Simulation summary

| crystal | system | method | result |
|---|---|---|---|
| H-covered 4H-SiC(0001) | reaction AlCH3(g) + H* → AlH(CH3)* (insertion in a surface bond) at a surface Si atom, 0.98 nm² cell | r2SCAN+rVV10 | new Al-Si bond length in the product 2.52 Å; new Al-H bond length in the product 1.59 Å |
| Si(100)-(2×1), with one H on each dimer atom | reaction Si-H* + AlMe2Cl → Si-AlMeCl* + CH4 (ligand exchange on a hydrogen-ended surface), 1.18 nm² cell | r2SCAN+rVV10 | newly formed Al–Si bond distance in the final state 2.42 Å |